β-Ga2O3 [C2/m], C on O's site, on the O site with 3 Ga neighbours at a mean 1.87 Å, net spin 0 μB at charge +2 and 1 μB at charge +1, in a metastable form at charge +2 by DD-r2SCAN + one-dimensional multiphonon theory with HSE06 coupling (remark: one charge is never the lowest (negative U); a lower electronic state was found; other routes probably dominate; depends on where the coupling is taken; such values missed their lab check badly, and real capture can be far faster) => direct NMP electron capture cross section, 300 K, charge state +2 6.4e-20 cm²
wurtzite GaN [P63mc], Sc on Ga's site next to a vacancy of N, net spin 0 μB at charge +1 and 1 μB at charge 0 by r2SCAN + one-dimensional multiphonon theory with HSE06 coupling (remark: the carrier changes its orbital on the way; other routes probably dominate; such values missed their lab check badly, and real capture can be far faster) => direct NMP electron capture cross section, 300 K, charge state +1 5.8e-17 cm², hole trapping cross-section at 300 K, direct multiphonon mechanism, trap charge 0 before capture 2.3e-23 cm²
InGaZnO4 [P2/m, No. 10], V_{Ga}-H_{i}, cation-ordered structure, total magnetic moment 0 μB for q = 0 and 1 μB for q = -1, metastable configuration at q = 0 by HSE06 + one-dimensional multiphonon theory (remark: one charge is never the lowest (negative U); a lower electronic state was found; one charge would lose its carrier to a band; other routes probably dominate; such values missed their lab check badly, and real capture can be far faster) => hole trapping cross-section at 300 K, direct multiphonon mechanism, trap charge -1 before capture 2.7e-18 cm², hole trapping cross-section at 150 K, direct multiphonon mechanism, trap charge -1 before capture 1.2e-20 cm², hole trapping cross-section at 450 K, direct multiphonon mechanism, trap charge -1 before capture 1.8e-17 cm², nonradiative hole capture coefficient at 300 K, direct multiphonon emission, for a centre initially in charge state -1 2.2e-11 cm³/s, Ea of the hole-capture cross-section σp(T) around 300 K (initial charge state q = -1) 0.15 eV
monoclinic HfO2 [P2_1/c, No. 14], C_{O}, at the O site with 4 Hf neighbors (average distance 2.20 Å), spin moment 1 μB in the +1 charge state and 0 μB in the 0 charge state, with the +1 charge state in a metastable structure by DD-r2SCAN + one-dimensional multiphonon theory with HSE06 coupling (remark: one charge is never the lowest (negative U); other routes probably dominate; depends on where the coupling is taken; such values missed their lab check badly, and real capture can be far faster) => direct NMP electron capture cross section, 300 K, charge state +1 4.4e-22 cm²
4H-SiC, As_{Si}-V_{C}, hh configuration (C at an h site, Si at an h site), magnetic moment 0 μB in charge state +1 and 1 μB in charge state 0 by HSE06 + one-dimensional multiphonon theory (remark: the carrier changes its orbital on the way; other routes probably dominate; such values missed their lab check badly, and real capture can be far faster) => hole trapping cross-section at 300 K, direct multiphonon mechanism, trap charge 0 before capture 5e-24 cm², hole trapping cross-section at 150 K, direct multiphonon mechanism, trap charge 0 before capture 1.9e-24 cm², hole trapping cross-section at 450 K, direct multiphonon mechanism, trap charge 0 before capture 1.7e-23 cm², nonradiative hole capture coefficient at 300 K, direct multiphonon emission, for a centre initially in charge state 0 4.5e-17 cm³/s, Ea of the hole-capture cross-section σp(T) around 300 K (initial charge state q = 0) 0.06 eV
β-Si3N4, As_{N}, at the N site with 3 Si neighbors (average distance 1.74 Å), spin moment 0 μB in the 0 charge state and 1 μB in the -1 charge state by HSE06 + one-dimensional multiphonon theory (remark: one charge is never the lowest (negative U); from an extrapolated curve; such values missed their lab check badly, and real capture can be far faster) => direct NMP electron capture cross section, 300 K, charge state 0 6e-17 cm², direct NMP electron capture cross section, 150 K, charge state 0 7e-18 cm², direct NMP electron capture cross section, 450 K, charge state 0 2.2e-16 cm², nonradiative electron capture coefficient at 300 K, direct multiphonon emission, for a center initially in charge state 0 8.4e-10 cm³/s, Ea of the electron capture cross section around 300 K, defect initially in charge state 0 0.09 eV
Si-I, Fe_{i}, N↑ − N↓ equivalent to 3 μB at q = +1 and 2 μB at q = 0 by HISS + one-dimensional multiphonon theory with HSE06 coupling (remark: this level is far from its measurements; other routes probably dominate; such values missed their lab check badly, and real capture can be far faster) => direct NMP electron capture cross section, 300 K, charge state +1 8.1e-15 cm²
monoclinic ZrO2, Re_{Zr}, N↑ − N↓ equivalent to 1 μB at q = -4 and 0 μB at q = -5 by HSE06 + one-dimensional multiphonon theory (remark: one charge is never the lowest (negative U); the repulsion is overstated; such values missed their lab check badly, and real capture can be far faster) => direct NMP electron capture cross section, 300 K, charge state -4 1.9e-21 cm², direct NMP electron capture cross section, 150 K, charge state -4 2.4e-23 cm², direct NMP electron capture cross section, 450 K, charge state -4 1.4e-20 cm², nonradiative electron capture coefficient at 300 K, direct multiphonon emission, for a center initially in charge state -4 1.2e-14 cm³/s, Ea of the electron capture cross section around 300 K, defect initially in charge state -4 0.14 eV
α-Al2O3 [R-3c], Ru on Al's site, net spin 1 μB at charge 0 and 0 μB at charge -1 by r2SCAN + one-dimensional multiphonon theory with HSE06 coupling (remark: from an extrapolated curve; other routes probably dominate; such values missed their lab check badly, and real capture can be far faster) => hole trapping cross-section at 300 K, direct multiphonon mechanism, trap charge -1 before capture 2.8e-23 cm²
alpha-quartz SiO2 [P3_221, No. 154], Mg_{Si}, N↑ − N↓ equivalent to 1 μB at q = +1 and 0 μB at q = 0 by HISS + one-dimensional multiphonon theory with HSE06 coupling (remark: it has rearranged away from the named sites; the same atoms are lower as another defect; the carrier changes its orbital on the way; from an extrapolated curve; such values missed their lab check badly, and real capture can be far faster) => hole trapping cross-section at 300 K, direct multiphonon mechanism, trap charge 0 before capture 2.6e-15 cm²
zinc-blende SiGe [F-43m, No. 216], V_{Si}, atomically ordered alloy, net magnetization 2 μB/cell (q = -2), 1 μB/cell (q = -3) by HSE06 + one-dimensional multiphonon theory (remark: the spin is unsure; such values missed their lab check badly, and real capture can be far faster) => direct NMP electron capture cross section, 300 K, charge state -2 1.2e-18 cm², direct NMP electron capture cross section, 150 K, charge state -2 1.4e-19 cm², direct NMP electron capture cross section, 450 K, charge state -2 2.8e-18 cm², nonradiative electron capture coefficient at 300 K, direct multiphonon emission, for a center initially in charge state -2 2.5e-11 cm³/s, Ea of the electron capture cross section around 300 K, defect initially in charge state -2 0.06 eV
zinc-blende InP [F-43m, No. 216], Au_{In}, N↑ − N↓ equivalent to 2 μB at q = 0 and 1 μB at q = -1 by HSE06 + one-dimensional multiphonon theory (remark: the spin is unsure; from an extrapolated curve; other routes probably dominate; such values missed their lab check badly, and real capture can be far faster) => hole trapping cross-section at 300 K, direct multiphonon mechanism, trap charge -1 before capture 7.3e-16 cm², hole trapping cross-section at 150 K, direct multiphonon mechanism, trap charge -1 before capture 7.3e-17 cm², hole trapping cross-section at 450 K, direct multiphonon mechanism, trap charge -1 before capture 2.7e-15 cm², nonradiative hole capture coefficient at 300 K, direct multiphonon emission, for a centre initially in charge state -1 1e-08 cm³/s, Ea of the hole-capture cross-section σp(T) around 300 K (initial charge state q = -1) 0.09 eV
c-In2O3, Li_{In}, at the In site with 6 O neighbors (average distance 2.19 Å), spin moment 1 μB in the +1 charge state and 0 μB in the 0 charge state by DD-r2SCAN + one-dimensional multiphonon theory with HSE06 coupling (remark: the same atoms are lower as another defect; the carrier changes its orbital on the way; the host also self-traps holes; from an extrapolated curve; near or past the s-wave limit, so it only shows fast capture; depends on where the coupling is taken; such values missed their lab check badly, and real capture can be far faster) => hole trapping cross-section at 300 K, direct multiphonon mechanism, trap charge 0 before capture 2e-14 cm²